Computed values

Q: What does ωB97M-V/SMD//B3LYP-D4 with 12 explicit outer waters give for the equilibrium [PdCl₂(H₂O)₂](aq) + Cl⁻(aq) ⇌ [PdCl₃(H₂O)]⁻(aq) + H₂O (remark: this method missed its lab check; the method's mean absolute error on like measurements is 1.8 log units)?
A: The log10 of the stability constant at 25 °C is 2.6 and the standard Gibbs free energy of reaction at 25 °C is -14.7 kJ mol⁻¹.

Task: estimate the r²SCAN-D4/SMD//B3LYP-D4 with no outer waters result for the aqueous complexation of [Pb(NH₃)(H₂O)₅]²⁺ by NH₃ yielding [Pb(NH₃)₂(H₂O)₂]²⁺ + 3 H₂O (remark: the same calculation in ωB97M-V/SMD missed its lab check; the method's mean absolute error on like measurements is 8.8 log units).
Answer: log10 of the stability constant at 25 °C 4.7

Task: estimate the PBE0-D3(BJ)/SMD//B3LYP-D4 with no outer waters result for the reaction [Cu(H₂O)₄]⁺ + CN⁻ ⇌ [Cu(CN)(H₂O)₃] + H₂O in water (ligand, in any protonation state: cyanide) (remark: the same calculation in ωB97M-V/SMD missed its lab check; the method's mean absolute error on like measurements is 8.8 log units).
Answer: log10 of the stability constant at 25 °C 19.6

Q: What does PBE0-D3(BJ)/SMD//B3LYP-D4 with 12 explicit outer waters give for the reaction [Co(H₂O)₆]²⁺ + CH₄N₂O ⇌ [Co(CH₄N₂O)(H₂O)₅]²⁺ + H₂O in aqueous solution (ligand, in any protonation state: urea) (remark: the same calculation in ωB97M-V/SMD missed its lab check; the method's mean absolute error on like measurements is 2.2 log units; a structure keeps a stray imaginary mode)?
A: The log10 of the stability constant at 25 °C is 1.3.

Task: estimate the ωB97M-V/C-PCM//B3LYP-D4 with no outer waters result for [Ru(H₂O)₆]3+ + C₅H₇O₂- = [Ru(C₅H₇O₂)(H₂O)₄]2+ + 2 H₂O (aqueous) (ligand, in any protonation state: acetylacetonate) (remark: the same calculation in ωB97M-V/SMD missed its lab check).
Answer: log10 of the stability constant at 25 °C 40.2

Task: estimate the ωB97M-V/SMD//B3LYP-D4 with 12 explicit outer waters plus a DLPNO-CCSD(T) correction found without them result for the aqueous equilibrium [Ga(H2O)6]³⁺ + S2O3²⁻ ⇌ [Ga(S2O3)(H2O)5]⁺ + H2O (ligand, in any protonation state: thiosulfate) (remark: the same calculation in ωB97M-V/SMD missed its lab check; the method's mean absolute error on like measurements is 2.3 log units).
Answer: log10 of the stability constant at 25 °C 1.9

Task: estimate the r²SCAN-D4/SMD//B3LYP-D4 with no outer waters result for the aqueous equilibrium [Au(H2O)2]⁺ + C3H4N2 ⇌ [Au(C3H4N2)(H2O)]⁺ + H2O (ligand, in any protonation state: imidazole) (remark: the same calculation in ωB97M-V/SMD missed its lab check; the method's mean absolute error on like measurements is 8.8 log units).
Answer: log10 of the stability constant at 25 °C 14.8

Q: What does ωB97M-V/C-PCM//B3LYP-D4 with no outer waters give for the reaction [Fe(H₂O)₆]³⁺ + CH₄N₂O ⇌ [Fe(CH₄N₂O)(H₂O)₅]³⁺ + H₂O in aqueous solution (ligand, in any protonation state: urea) (remark: the same calculation in ωB97M-V/SMD missed its lab check)?
A: The log10 of the stability constant at 25 °C is 7.7.

Q: What does r²SCAN-D4/SMD//B3LYP-D4 with 12 explicit outer waters give for the aqueous-phase displacement of H₂O from the [CeF₂(H₂O)₆]²⁺ ion by F⁻ to form [CeF₃(H₂O)₅]⁺ (remark: the same calculation in ωB97M-V/SMD missed its lab check; the method's mean absolute error on like measurements is 1.9 log units)?
A: The log10 of the stability constant at 25 °C is 7.3.

Task: estimate the ωB97M-V/SMD//B3LYP-D4 with 12 explicit outer waters plus a DLPNO-CCSD(T) correction found without them result for the aqueous complexation reaction [In(H₂O)₆]³⁺ + CO₃²⁻ = [In(HCO₃)(OH)(H₂O)₄]⁺ + H₂O (ligand, in any protonation state: carbonate) (remark: the same calculation in ωB97M-V/SMD missed its lab check; the method's mean absolute error on like measurements is 2.3 log units).
Answer: log10 of the stability constant at 25 °C 14.5

Q: What does r²SCAN-D4/SMD//B3LYP-D4 with no outer waters give for the reaction [Ir(NH₃)₄(H₂O)₂]³⁺ + NH₃ ⇌ [Ir(NH₃)₅(H₂O)]³⁺ + H₂O in aqueous solution (remark: the same calculation in ωB97M-V/SMD missed its lab check; the method's mean absolute error on like measurements is 8.8 log units)?
A: The log10 of the stability constant at 25 °C is 11.9.

Task: estimate the r²SCAN-D4/SMD//B3LYP-D4 with 12 explicit outer waters result for [In(H₂O)₆]^3+ + CH₃S^- <=> [In(CH₃S)(H₂O)₅]^2+ + H₂O (aqueous) (ligand, in any protonation state: methanethiolate) (remark: the same calculation in ωB97M-V/SMD missed its lab check; the method's mean absolute error on like measurements is 1.9 log units; a structure keeps a stray imaginary mode).
Answer: log10 of the stability constant at 25 °C 11.3

Q: What does PBE0-D3(BJ)/SMD//B3LYP-D4 with 12 explicit outer waters give for aqueous complex formation ([Ca(H₂O)₈]^2+ + H₂PO₄^- = [Ca(H₂PO₄)(H₂O)₇]^+ + H₂O) (ligand, in any protonation state: phosphate) (remark: the same calculation in ωB97M-V/SMD missed its lab check; the method's mean absolute error on like measurements is 2.2 log units)?
A: The log10 of the stability constant at 25 °C is 0.9.

Task: estimate the r²SCAN-D4/SMD//B3LYP-D4 with 12 explicit outer waters result for [Ga(H₂O)₆]3+ + C₂H₄NO₂- = [Ga(C₂H₄NO₂)(H₂O)₄]2+ + 2 H₂O (aqueous) (ligand, in any protonation state: acetohydroxamate) (remark: the same calculation in ωB97M-V/SMD missed its lab check; the method's mean absolute error on like measurements is 1.9 log units).
Answer: log10 of the stability constant at 25 °C 11.9

Q: What does PBE0-D3(BJ)/SMD//B3LYP-D4 with no outer waters give for the aqueous equilibrium [Au(H2O)2]⁺ + S2O3²⁻ ⇌ [Au(S2O3)(H2O)]⁻ + H2O (ligand, in any protonation state: thiosulfate) (remark: the same calculation in ωB97M-V/SMD missed its lab check; the method's mean absolute error on like measurements is 8.8 log units)?
A: The log10 of the stability constant at 25 °C is 28.4.

Q: What does PBE0-D3(BJ)/SMD//B3LYP-D4 with 12 explicit outer waters give for the conversion of [Sr(H₂O)₉]²⁺ to [SrCl(H₂O)₇]⁺ in water by uptake of one Cl⁻ ion and loss of 2 H₂O (remark: the same calculation in ωB97M-V/SMD missed its lab check; the method's mean absolute error on like measurements is 2.2 log units)?
A: The log10 of the stability constant at 25 °C is 0.4.